* Sr2PbMoO6 (strontium lead molybdenum oxide) (space group Fm-3m), at 4.5 GPa: HSE06@PBE computed minimum direct energy gap 1.526 eV